First-principles data

Calculations on rhombohedral Sc3Mn7B2 (space group R-3m) with r2SCAN yield a volume of 13.8 Å³/atom.
Calculations on tetragonal Cu2MnSbS4 (space group I-42m) with r2SCAN yield a volume of 20.8 Å³/atom.
With r²SCAN+rVV10, we obtain for PdO2 (space group Cmce) a volume of 11.5 Å³/atom.
Calculations on La10Sn3P3 (space group P-62m) with r2SCAN yield a volume of 30.9 Å³/atom.
With r²SCAN+rVV10, we obtain for tetragonal FrLi2I3 (space group P-4m2) a volume of 37.6 Å³/atom.
With r2SCAN, we obtain for tetragonal NbPt6Cu (space group P4/mmm) a volume of 15.0 Å³/atom.
With r2SCAN, we obtain for monoclinic Ba3YPtRuO9 (space group C2/m) a volume of 14.8 Å³/atom.
With r2SCAN, we obtain for tetragonal Y2InGa (space group P4/mmm) a volume of 24.5 Å³/atom.
Calculations on CeRhH (space group Cmc21) with r2SCAN yield a volume of 16.9 Å³/atom.
With r²SCAN+rVV10, we obtain for CaAg2GeSe4 (space group Pmn21) a volume of 26.9 Å³/atom.
With r2SCAN, we obtain for hexagonal Mg2Zr3Pd3 (space group P63/mcm) a volume of 18.8 Å³/atom.
Calculations on C9H11N3O2S (space group Cc) with r²SCAN+rVV10 yield a volume of 9.1 Å³/atom.
With r2SCAN, we obtain for orthorhombic V5Fe6Sn (space group Immm) a volume of 13.2 Å³/atom.
With r2SCAN, we obtain for SrNiZn2 (space group Cmcm) a volume of 20.0 Å³/atom.
Calculations on AgCuPtF6 (space group P42nm) with r2SCAN yield a volume of 13.8 Å³/atom.
Calculations on monoclinic NiAuGa (space group C2/m) with r2SCAN yield a volume of 14.5 Å³/atom.